Computed values

Q: What does harmonic transition-state theory on rev-vdW-DF2 give for the formation of COOH* and H* from HCOOH* on the Ru(0001) slab with EtCp preadsorbed at a surface density of 1.9 nm⁻² (simulation cell of 1.59 nm² in the surface plane) (remark: this method missed its lab check on clean surfaces' barriers; any barrier to entering the layer is left out)?
A: The log10 of the probability of reaction per impinging gas molecule at 300 °C, provided the layer does not block it is -0.2.

Q: What does r2SCAN+rVV10//rev-vdW-DF2 give for the reaction Ir(Me-amd)(CO)* → Ir(CO)* + Me-amd* on Al/Ir-terminated IrAl(110) (Me-amd: N,N'-dimethylacetamidinate) (remark: the same calculation in rev-vdW-DF2 missed its lab check)?
A: The forward barrier Ea,fwd, referenced to the adsorbed reactant is 0.55 eV.

Q: What does r2SCAN-D4//ωB97X-D3(BJ) give for the insertion reaction WOCl₄ + SiCl₂ → WO(SiCl₃)Cl₃ in the gas phase (remark: the same calculation in ωB97M-V missed its lab check on transition metals' reaction enthalpies)?
A: The reaction enthalpy ΔHr (298 K) is -163.7 kJ mol⁻¹.

Q: What does hybrid DFT (HSE06) give for the Pt_C defect in 4H-SiC (P6₃mc) (Wyckoff 2a site, 4-fold coordinated by Si, mean neighbour distance 1.89 Å) (remark: a charge may not be stable)?
A: The ZPL energy for hole capture by the +1 charge state is 2.04 eV, the structural relaxation energy after a defect of charge +1 captures a hole is 0.47 eV, the average vibrational quantum for hole capture by a center of charge +1 is 57 meV, the classical hole capture barrier (q = +1) is 1.28 eV, the luminescence band maximum for radiative capture of a hole by the defect with charge +1 is 1.56 eV and the emission linewidth at 300 K for hole capture by the +1 charge state is 0.43 eV.

Task: estimate the r2SCAN+rVV10 result for wurtzite Al0.67Sc0.33N with Y on 8.33% of the cation sites ((0001) film at -2% biaxial strain, one quasi-random Al28Sc16Y4N48 cell, single domain) (remark: not checked against measurements).
Answer: C11 287 GPa, C12 157 GPa, C13 132 GPa, C33 238 GPa and C44 80 GPa

Task: estimate the RPBE//rev-vdW-DF2 result for the reaction cyclo[CH(SiCl3)CHCHCHCH]* → (Cp)* + SiCl3* on Ni/Si-terminated NiSi(010) (axes b < a < c) (remark: not checked against measurements).
Answer: energy of reaction with all species adsorbed separately -0.20 eV

Q: What does DFT (r2SCAN) give for a Zn atom (bonded to 4 O; 3.70 Å from the defect) at an O vacancy (charge +2; the missing O was bonded to 2 In and 2 Zn; nearest metals Zn at 2.0 Å, Zn at 2.4 Å, In at 2.4 Å, In at 2.7 Å and Zn at 3.0 Å) in amorphous 5:1:6 indium-gallium-zinc oxide (remark: not checked against measurements; a learned potential made the glass; without the cell's charged background, about 0.2 eV higher per unit of positive charge; with the core hole its sign may differ)?
A: The initial-state Zn 1s core-level shift (CLS) from the mean Zn binding energy in the defect-free film is 0.32 eV and the Zn 1s binding energy shift in the initial-state approximation, relative to the same atom without the defect is 0.27 eV.

Task: estimate the rev-vdW-DF2 result for In on Se's site in free-standing monolayer 2H-MoSe2 (remark: not checked against measurements).
Answer: neutral formation energy referenced to solid In and solid Se 2.72 eV

Task: estimate the LAK on r2SCAN geometries result for an O vacancy (charge +1; the missing O was bonded to 2 In and 1 Ga; nearest metals Ga at 1.8 Å, In at 2.0 Å, In at 2.9 Å, In at 3.3 Å and Zn at 3.3 Å) in amorphous 3:1:1 indium-gallium-zinc oxide (remark: not checked against measurements; a learned potential made the glass; this form is never the stable one in HSE06).
Answer: second-moment width √M2 of the full In, Ga and H ESR hyperfine envelope 207.5 mT, residual In, Ga and H hyperfine-induced ESR width without the dominant nucleus (SD of the full spectrum about its centre) 45.7 mT and PR_spin (fraction of cell, ≈170 atoms) 0.055

Task: estimate the a collision-limit estimate on ωB97M(2)//PBE0-D3(BJ) result for the gas-phase reaction PCl2(OEt) → PCl2 + OEt (remark: not checked against measurements).
Answer: log10 of the upper-bound first-order rate constant (s⁻¹) in the high-pressure limit at 200 °C -21.2, log10 of the upper-bound first-order rate constant (s⁻¹) in the high-pressure limit at 300 °C -14.0 and log10 of the upper-bound first-order rate constant (s⁻¹) in the high-pressure limit at 400 °C -9.0

Q: What does DFT (r2SCAN) give for the W_Al defect in wurtzite AlN (remark: this charge state isn't settled)?
A: The QTAIM charge of the W atom with the defect in the 0 charge state is 1.54 e.

Q: What does r2SCAN+rVV10 on rescaled rev-vdW-DF2 geometries give for I in place of one Si atom 3.1 Å below the Si-terminated C54-TiSi2(111) surface (axes a < b < c) (remark: the same calculation in rev-vdW-DF2 missed its lab check on pure metals; the clean surface is partly reconstructed)?
A: The I_Si defect formation energy with chemical potentials fixed by gas-phase HI minus ½ H₂ for I and the elemental solid for Si is 2.80 eV and the ΔE_seg (this site minus the equivalent site at 4.4 Å depth) is 0.00 eV.

Task: estimate the HISS result for interstitial O₂ in a-InGaZnO₄ (cooling rate 270 K/ps) (at the edge of a void, where it stays an S = 1 O₂ molecule at net charge 0, neither O attached to a metal atom) (remark: a learned potential made the glass; not checked against measurements, and a related check on crystals missed; one site in one model; includes a lasting rearrangement of the glass).
Answer: (2−/0) CTL below the CBM 0.89 eV, (−/0) CTL below the CBM 1.08 eV and (2−/−) CTL below the CBM 0.70 eV

Task: estimate the HSE06 on r2SCAN geometries result for a Zn atom (bonded to 4 O; 3.86 Å from the defect) at an O vacancy (charge +2; the missing O was bonded to 2 Ga and 1 Zn; nearest metals Zn at 2.7 Å, Ga at 2.7 Å, Ga at 3.1 Å, Zn at 3.7 Å and Ga at 3.8 Å) in non-crystalline Ga-Zn oxide of metal composition Ga:Zn = 1:1 (remark: such values missed their lab check; a learned potential made the glass).
Answer: ⁶⁷Zn C_Q 19.2 MHz

Q: What does PBEsol ΔSCF on r2SCAN+rVV10 geometries give for an N atom (bonded to H, N and C; donating an H bond to O) of intact adsorbed benzotriazole on bare α-Al2O3(0001) (coverage 0.73 per nm²) (remark: its lab check passed, but had no case like this)?
A: The N 1s core-level binding energy (CLBE, from the surface's pre-adsorption vacuum level, aligned to one measured peak) is 405.90 eV.

Q: What does RPBE on r2SCAN geometries give for Cu substituting for Zr in amorphous Zr₆₁Ni₃₉ (averaged over the different sites) (remark: not checked against measurements; a learned potential made the glass; only 1 site gave a value; sites were chosen for an easy hop of the host's atom)?
A: The Em into a neighbouring V_Zr is 0.76 eV.